Task: estimate the r2SCAN result for trigonal Ba2FN (No. 164).
Answer: pressure coefficient of the band gap dE_g/dP -5.0 meV/GPa, theoretical volume deformation potential of the band gap aV 0.26 eV, theoretical aV (lowest direct gap) 0.58 eV and bulk modulus under hydrostatic loading 50.7 GPa

Q: What does r²SCAN+U give for cubic CoNbO6Sr2 (No. 225)?
A: The pressure coefficient of the band gap dE_g/dP is 17.4 meV/GPa, the theoretical volume deformation potential of the band gap aV is -3.26 eV, the theoretical aV (lowest direct gap) is -3.31 eV and the bulk modulus under hydrostatic loading is 188 GPa.

Task: estimate the r²SCAN+U result for triclinic FeMgO7P2 (No. 2).
Answer: pressure coefficient of the band gap dE_g/dP 20.4 meV/GPa, theoretical volume deformation potential of the band gap aV -0.98 eV, theoretical aV (lowest direct gap) -1.01 eV, slope of ln(magnetic moment) vs. ln(volume) 0.01 and bulk modulus under hydrostatic loading 48.0 GPa

As measured, InNbO4 (wolframite, P2/c) has a bulk modulus of 179 GPa.
Q: What does r2SCAN give for orthorhombic InNbO4 (indium niobate) (No. 65)?
A: The pressure coefficient of the band gap dE_g/dP is 13.8 meV/GPa, the theoretical volume deformation potential of the band gap aV is -2.54 eV, the theoretical aV (lowest direct gap) is -2.54 eV and the bulk modulus under hydrostatic loading is 184 GPa.

Task: estimate the r²SCAN+U result for 9R-barium manganite.
Answer: pressure coefficient of the band gap dE_g/dP 31.0 meV/GPa, theoretical volume deformation potential of the band gap aV -3.64 eV, theoretical aV (lowest direct gap) -2.57 eV, slope of ln(magnetic moment) vs. ln(volume) 0.42 and bulk modulus under hydrostatic loading 117 GPa

Q: What does r²SCAN+rVV10 give for C6H6CdCl2N4 (P21/c)?
A: The pressure coefficient of the band gap dE_g/dP is -32.9 meV/GPa, the theoretical volume deformation potential of the band gap aV is 0.61 eV, the theoretical aV (lowest direct gap) is 0.62 eV and the bulk modulus under hydrostatic loading is 18.4 GPa.

Task: estimate the r2SCAN result for Zn3TeO6 (C2/c).
Answer: pressure coefficient of the band gap dE_g/dP 39.2 meV/GPa, theoretical volume deformation potential of the band gap aV -5.26 eV, theoretical aV (lowest direct gap) -4.81 eV and bulk modulus under hydrostatic loading 134 GPa

Task: estimate the r2SCAN result for orthorhombic GaLa3O6 (No. 36).
Answer: pressure coefficient of the band gap dE_g/dP 25.5 meV/GPa, theoretical volume deformation potential of the band gap aV -3.15 eV and bulk modulus under hydrostatic loading 123 GPa